First-principles data

RbNa2BiBr6 (R3) was studied in PET-MAD-S 1.6 (machine-learned potential), where its formation energy equals -1.57 eV per atom. LaAgOSe (P4/nmm) was studied in vdW-DF2, where its formation energy equals -2.19 eV per atom. Within r2SCAN, Lu₄CS₃ (I4/mmm) is found to have a formation energy of -1.83 eV per atom. TaNb5Cd3Ag (Amm2) was studied in r2SCAN, where its formation energy equals 0.10 eV per atom.